At the DD-RSH-CAM level, Pᵢ in α-trisilicon tetranitride shows a nearest-neighbor P-Si distance (charge state -5) of 2.19 Å.

According to DFT-r2SCAN, Pᵢ in GeSi₃ in P4̄m2 (alloy with an ordered atomic arrangement) has a nearest-neighbor P-Si distance (charge state +1) of 2.22 Å, a nearest-neighbor P-Si distance (charge state 0) of 2.17 Å and a nearest-neighbor P-Si distance (charge state -1) of 2.15 Å.

According to DFT-r2SCAN, Pᵢ in beta-moly disilicide in P6₂22 has a nearest-neighbor P-Si distance (charge state -1) of 2.10 Å.

At the DFT-r2SCAN level, P on N's site in Si2ON2 in Cmc21 shows a nearest-neighbor P-Si distance (charge state +1) of 2.13 Å, a magnitude of the P displacement from its lattice site for defect charge +1 of 0.69 Å, a nearest-neighbor P-Si distance (charge state 0) of 2.10 Å, a magnitude of the P displacement from its lattice site for defect charge 0 of 0.91 Å, a nearest-neighbor P-Si distance (charge state -2) of 2.10 Å and a magnitude of the P displacement from its lattice site for defect charge -2 of 2.30 Å.